{"formula": "Si0.5Ge0.5(100)-(2×1), with one H on each dimer atom", "case": "N atom (in C4H13N2Si; bonded to 2 C and Si; one of 2 alike) of the adsorbed product of the step Si-H* + SiH(NMe2)3 → Si-SiH(NMe2)2* + HNMe2, coverage 0.82 per nm²", "xc": "r2SCAN on r2SCAN+rVV10 geometries", "remark": "one random arrangement of the alloy; the product may have lower forms", "Q_Bader of N (ground state) [e]": -1.56, "Bader atomic charge q(N) in the core-hole final state, hole charge counted [e]": -1.35, "number of electrons gained by the adsorbate on core-hole formation from Bader analysis, which overestimates the charge transfer": 0.55}
{"formula": "Ti(C6H6) on the Si/Ti-terminated C54 TiSi2(131) surface (a < b < c setting)", "xc": "rev-vdW-DF2", "remark": "this method missed its lab check", "ΔEf (vs. Ti(s), CH4(g), H2(g)) [eV]": 4.26}
{"formula": "hydroxylated wurtzite ZnO(10-10) bearing terminal OH, bridging OH and H2O at 3.0, 3.0 and 3.0 per nm² respectively", "case": "Ta atom (in C8H24N4Ta; bonded to 4 N, and to O of the surface) of the adsorbed product of the step O-H* + Ta(NMe2)5 → O-Ta(NMe2)4* + HNMe2, surface concentration Γ = 0.75 nm⁻²", "xc": "r2SCAN on r2SCAN+rVV10 geometries", "remark": "the product may have lower forms", "Q_Bader of Ta (ground state) [e]": 2.62, "Bader atomic charge q(Ta) in the core-hole final state, hole charge counted [e]": 2.36, "number of electrons gained by the adsorbate on core-hole formation from Bader analysis, which overestimates the charge transfer": 0.29}
{"formula": "gas-phase reaction CoCl2(PH3) → CoCl2 + PH3", "xc": "a collision-limit estimate on r2SCAN-D4//PBE0-D3(BJ)", "remark": "not checked against measurements", "log10 of an upper bound on the high-pressure rate constant in s⁻¹ at 300 °C": 9.5}